| crystal | symmetry | case | functional | remark | result |
|---|---|---|---|---|---|
| Zn₃Mo₂O₉ | P2₁/m, no. 11 | Bi_Zn center (site 2 of 3), 1 in every 6 substituted | r²SCAN | - | total spin moment per cell 1 μ_B |
| Ba2SrZn2Ga2 | R-3m | neutral Ba vacancy, 28-atom cell, from the pure elements | PBEsol | - | E_form 1.8 eV |
| ScAg₂GaS₄ | I4̄, no. 82 | Hg_Ga center, 1 in every 5 substituted | LDA | doubtful: it includes the strain energy of another functional's geometry | ΔE_sub 2.4 eV |
| LaZnSi | P6̄m2, no. 187 | Au_Zn center, 1 in every 8 substituted | LDA | - | DOS within ~0.4 eV of EF 0.667 states/eV per atom |
| Ti₂Mo₃Si₃ | Ibam, no. 72 | - | vdW-DF3-opt1 | - | DOS within ~0.4 eV of EF 0.645 states/eV per atom |
| TaNbRu | Fmm2, no. 42 | - | r²SCAN+D3(BJ)-ATM+SOC | - | average volume per atom 16 A^3/atom |
| Ti4C2GeSn | P-6m2 | (11-20) surface, 4.7 Å film | vdW-DF | doubtful: it includes the strain energy of another functional's geometry | surface energy 2.1 J m-2 |
| Na₂LiPSe₄ | I4̄, no. 82 | (100) face, 7.1 Å thick film | HISS | - | ionisation energy 6.7 eV |
| ordered In₀.₂₅Ga₀.₇₅As | Amm2, no. 38 | - | PBEsol | - | formation energy from the elements -0.2 eV/atom |
| RuNi2Ga3 | P4/mmm | Al substituting for Ni, 1 in 8 | LDA | - | DOS within ~0.4 eV of EF 0.425 states/eV per atom |
| Cr₆GaAs | Pm3̄, no. 200 | - | r²SCAN | - | DOS within ~0.4 eV of EF 0.725 states/eV per atom |
| Mg2HfPd9 | P4/mmm | In substituting for Mg, 1 in 4 | BEEF-vdW | - | ΔE_sub 0.1 eV |
| MgZr3N | Pmmm | S substituting for N, 1 in 6 | HSE06 | - | ΔE_sub 1.3 eV |
| Zr₄C₂NO | Cmmm, no. 65 | - | HSE06 | - | formation energy from the elements -1.7 eV/atom |
| Sc₂ZrNi₄Si₄ | Immm, no. 71 | Pb_Si center (6-fold site), 1 in every 16 substituted | LDA | - | DOS within ~0.4 eV of EF 0.562 states/eV per atom |
| Sr₂CaAg₂ | P4/mbm, no. 127 | - | vdW-DF-cx | - | DOS within ~0.4 eV of EF 0.629 states/eV per atom |
| CaCu₃Si₂Ge₂O₁₂ | C2/m, no. 12 | - | MACE-MPA-0 (machine-learned potential) | - | average volume per atom 9 A^3/atom |
| ordered InSe₀.₈₇₅S₀.₁₂₅ | P3m1, no. 156 | neutral Fᵢ center, supercell of 48 atoms | rVV10 | doubtful: the moment doesn't fit the electron count, so bands are partly filled on this k-mesh | total spin moment per cell 0.555 μ_B; maximum local spin moment 0.043 μ_B |
| CaYPt₂ | Fm3̄m, no. 225 | (110) face, 4.9 Å thick film | PET-OMAD-S (machine-learned potential) | - | surface energy 0.8 J m-2 |
| Hf₂Nb₂TiC₅ | R3m, no. 160 | - | PBEsol+DMFT | - | largest long-lived d-shell local moment in the paramagnetic state 0.035 μ_B; largest instantaneous d-electron local moment 1.646 μ_B |
| TaSnS₄ | P2₁/m, no. 11 | - | HSE06+D3(BJ) | - | calculated energy band gap 0.0 eV |
| AuSn4Sb2 | C2/m | (100) surface, 5.9 Å film | MVS | - | DOS within ~0.2 eV of EF 0.230 states/eV per atom |
| Pt5Al | C2/m | (100) surface, 17.2 Å film | BEEF-vdW | doubtful: it includes the strain energy of another functional's geometry | surface energy 1.6 J m-2 |
| Rb2SnZn2Te4 | C2/m | - | r²SCAN | - | average volume per atom 35 A^3/atom |